PET-OMAD-S (machine-learned potential) predicts that the ZnCdMgS3 (10-10) surface (P63mc, No. 186) (10.3 Å film) has a specific surface energy of 0.7 J/m².
HSEsol gives the (101) surface of Ca5Ag4Zn (P4/mmm) (7.2 Å film) (remark: doubtful: it includes the strain energy of another functional's geometry) a specific surface energy of 0.8 J/m².
hybrid DFT (HSE06) gives the ZnRhHf2 (110) surface (P4/mmm, No. 123) (11.6 Å film) (remark: doubtful: it includes the strain energy of another functional's geometry) a specific surface energy of 1.7 J/m².
HSE12 gives the (101) surface of CuAlSe2 (P42/m) (8.3 Å film) (remark: doubtful: it includes the strain energy of another functional's geometry) a specific surface energy of 0.4 J/m².
DFT-PBEsol predicts that the Zr5HfN5 (100) surface (C2/m, No. 12) (14.5 Å film) has a specific surface energy of 3.1 J/m².
DFT (r2SCAN) predicts that the ordered Cd0.8Zn0.2Se0.2Te0.8 (010) surface (Cm, No. 8) (8.9 Å film) has a specific surface energy of 0.3 J/m².
WC gives the Pd2ZrBaSb2 (11-20) surface (P-3m1, No. 164) (9.1 Å film) (remark: doubtful: it includes the strain energy of another functional's geometry) a specific surface energy of 1.0 J/m².
EAM (force field) gives the Cu3Ag2 (10-11) surface (R-3m, No. 166) (9.4 Å film) a specific surface energy of 1.0 J/m².
hybrid DFT (HSE06) predicts that the NiIrY2 (100) surface (P21/m, No. 11) (5.2 Å film) (remark: doubtful: it includes the strain energy of another functional's geometry) has a specific surface energy of 0.9 J/m².
r²SCAN+rVV10 predicts that the (110) surface of TiPd (P4/mmm) (15.8 Å film) has a specific surface energy of 2.3 J/m².
DFT-PBEsol gives the Zn2HgSSe2 (010) surface (Cm, No. 8) (8.0 Å film) a specific surface energy of 0.3 J/m².
SevenNet-0 (machine-learned potential) predicts that the KCs2I3 (11-20) surface (P-3m1, No. 164) (10.5 Å film) has a specific surface energy of 0.1 J/m².
r²SCAN+rVV10 gives the (100) surface of Zr2Co2Al (P4/mbm) (3.4 Å film) a specific surface energy of 2.2 J/m².
PET-MAD-S 1.6 (machine-learned potential) gives the NaCNS (010) surface (Pnma, No. 62) (10.0 Å film) a specific surface energy of 0.2 J/m².
r²SCAN-L gives the Au3O4 (010) surface (P21/c, No. 14) (13.6 Å film) (remark: doubtful: it includes the strain energy of another functional's geometry) a specific surface energy of 0.9 J/m².
vdW-DF3-opt2 predicts that the Ca6SeTe5 (010) surface (C2/m, No. 12) (19.8 Å film) (remark: doubtful: it includes the strain energy of another functional's geometry) has a specific surface energy of 0.7 J/m².
DFT (r2SCAN) gives the Zr4BTe4 (010) surface (C2/m, No. 12) (5.6 Å film) (remark: doubtful: it includes the strain energy of another functional's geometry) a specific surface energy of 1.0 J/m².
DFT-PBEsol predicts that the (101) surface of Rh2PdZn3 (P4/mmm) (11.3 Å film) has a specific surface energy of 2.1 J/m².
HSEsol gives the HfPTe (010) surface (Immm, No. 71) (11.1 Å film) (remark: doubtful: it includes the strain energy of another functional's geometry) a specific surface energy of 0.5 J/m².
DFT-PBEsol predicts that the PaCs2F7 (001) surface (C2/c, No. 15) (3.5 Å film) has a specific surface energy of 0.1 J/m².
MS0 predicts that the FeVTa2 (110) surface (Fm-3m, No. 225) (6.5 Å film) (remark: doubtful: it includes the strain energy of another functional's geometry) has a specific surface energy of 2.9 J/m².
HISS predicts that the GaAu2Y3 (110) surface (P4/mmm, No. 123) (7.5 Å film) (remark: doubtful: it includes the strain energy of another functional's geometry) has a specific surface energy of 1.1 J/m².
DFT (r2SCAN) gives the (110) surface of Y2ZrAs3 (I4/mmm) (11.2 Å film) a specific surface energy of 0.7 J/m².
DFT (LDA) predicts that the Sn2Ti2Sc2O (100) surface (I4/mmm, No. 139) (4.1 Å film) (remark: doubtful: it includes the strain energy of another functional's geometry) has a specific surface energy of 1.6 J/m².
DFT-PBEsol predicts that the AgCo2 (10-10) surface (P-3m1, No. 164) (6.8 Å film) has a specific surface energy of 1.5 J/m².
hybrid DFT (HSE06) gives the Al5Ti (010) surface (C2/m, No. 12) (17.1 Å film) (remark: doubtful: it includes the strain energy of another functional's geometry) a specific surface energy of 0.8 J/m².
hybrid DFT (HSE06) gives the Ni3Ta2 (100) surface (P4/nmm, No. 129) (7.8 Å film) (remark: doubtful: it includes the strain energy of another functional's geometry) a specific surface energy of 3.2 J/m².
DFT-PBEsol predicts that the ordered In0.2Ga0.8P (11-20) surface (R3m, No. 160) (7.8 Å film) has a specific surface energy of 0.8 J/m².
hybrid DFT (HSE06) gives the CrTa8 (110) surface (I4/mmm, No. 139) (20.6 Å film) (remark: doubtful: it includes the strain energy of another functional's geometry) a specific surface energy of 2.5 J/m².
hybrid DFT (HSE06) predicts that the (11-20) surface of PdAg (P-6m2) (8.4 Å film) (remark: doubtful: it includes the strain energy of another functional's geometry) has a specific surface energy of 1.2 J/m².
r²SCAN+SOC predicts that the IrNb8 (100) surface (I4/mmm, No. 139) (9.7 Å film) has a specific surface energy of 2.9 J/m².
hybrid DFT (HSE06) gives the PdRhHf4 (100) surface (Cmmm, No. 65) (9.2 Å film) (remark: doubtful: it includes the strain energy of another functional's geometry) a specific surface energy of 1.9 J/m².